First-principles data

Compound, Case, Functional, Remark, Thermodynamically stable charge state with E_F at the valence band maximum of amorphous InGaZnO4 [e], Most stable charge state when E_F lies at the CBM of a-InGaZnO4 [e]
an O vacancy with added H near the interface of amorphous Al2O3 on amorphous InGaZnO4, 0.6 Å into the amorphous Al2O3 from interface 1, TASK, one site in one model; shallow levels aren't counted; the passivant doesn't stay bonded at the defect; its depth differs with its charge, 3, 1
O vacancy with added 2 H near the interface of amorphous SiO2 on amorphous InGaZnO4 (model 2), 0.5 Å into the amorphous SiO2 from interface 2, DFT-r2SCAN, one site in one model; shallow levels aren't counted; the passivant doesn't stay bonded at the defect; includes a wider rearrangement of the stack, 4, 2